Relaxed structures from a DFT study of the aqueous half-reaction [WOF5]⁻ + e⁻ ⇌ [WOF5]²⁻

They can include metastable forms and fragments. Learned potentials proposed many of the starting structures.

A dissolved species (5 F, 1 O and 1 W atoms, charge -2, doublet), relaxed in B3LYP-D4 in a continuum of water:
7
pbc="F F F"
W 0.126 -0.107 -0.002
F 0.555 0.783 -1.728
F -1.429 1.2 0.027
F -1.162 -1.285 -0.956
F -0.635 -0.714 1.732
F 1.086 1.349 0.955
O 1.459 -1.225 -0.029

A dissolved species with 12 outer waters (5 F, 24 H, 13 O and 1 W atoms, charge -2, doublet), relaxed in B3LYP-D4 in a continuum of water:
43
pbc="F F F"
W 1.308 0.204 0.157
F 2.23 0.595 -1.559
F 0.389 2.025 -0.208
F -0.251 -0.456 -0.866
F 0.161 0.223 1.778
F 2.631 1.35 1.089
O 2.06 -1.322 0.463
O -2.813 2.539 2.691
H -3.514 3.205 2.756
H -3.117 1.912 1.982
O -1.08 -1.198 -3.32
H -1.236 -2.155 -3.315
H -0.874 -0.972 -2.388
O -1.755 -3.289 -0.374
H -2.052 -2.858 -1.189
H -0.782 -3.438 -0.508
O 2.05 -3.541 -3.131
H 1.581 -4.045 -3.813
H 1.952 -2.592 -3.404
O 1.664 -0.909 -3.817
H 1.908 -0.362 -3.043
H 0.683 -0.963 -3.77
O -0.398 3.615 1.879
H -1.269 3.24 2.155
H -0.118 3.065 1.118
O 1.445 3.054 3.842
H 0.768 3.27 3.153
H 1.318 3.723 4.53
O 4.777 0.212 2.381
H 4.019 0.636 1.931
H 5.224 0.939 2.84
O -2.097 -1.389 1.635
H -1.943 -2.058 0.926
H -1.255 -0.899 1.715
O -3.522 0.8 0.723
H -3.039 -0.022 0.983
H -3.019 1.175 -0.037
O -2.083 2.02 -1.336
H -2.355 2.949 -1.373
H -1.171 2.04 -0.97
O 0.935 -3.707 -0.607
H 1.292 -3.68 -1.528
H 1.346 -2.934 -0.172

A dissolved species with 12 outer waters (5 F, 24 H, 13 O and 1 W atoms, charge -2, doublet), relaxed in B3LYP-D4 in a continuum of water:
43
pbc="F F F"
W -1.122 -0.581 0.359
F -0.88 0.67 -1.157
F -2.842 0.456 0.636
F -2.204 -1.727 -0.832
F -1.796 -1.629 1.906
F -0.369 0.842 1.564
O 0.383 -1.44 0.227
O 1.761 2.349 0.679
H 2.329 2.457 1.456
H 1.002 1.817 0.997
O -1.807 3.575 3.388
H -2.326 4.364 3.177
H -2.44 2.822 3.28
O 0.668 -4.205 -0.37
H 1.606 -4.354 -0.568
H 0.632 -3.284 -0.039
O 2.824 -1.557 -1.223
H 2.399 -1.715 -2.101
H 2.061 -1.543 -0.611
O -0.724 -3.284 -2.626
H -0.222 -3.736 -1.91
H -1.33 -2.698 -2.131
O 1.409 -1.772 -3.607
H 1.163 -0.821 -3.554
H 0.612 -2.266 -3.302
O 3.042 1.204 -1.513
H 2.617 1.587 -0.71
H 3.061 0.231 -1.351
O 0.266 0.79 4.226
H 1.05 0.233 4.346
H 0.123 0.817 3.257
O -2.138 -0.612 4.445
H -2.047 -1.095 3.599
H -1.277 -0.143 4.525
O -3.509 1.425 3.103
H -3.093 0.731 3.667
H -3.339 1.109 2.191
O 0.897 0.957 -3.196
H 1.708 1.122 -2.648
H 0.186 0.874 -2.528
O 0.411 3.038 -4.929
H 0.662 2.709 -5.804
H 0.592 2.284 -4.317
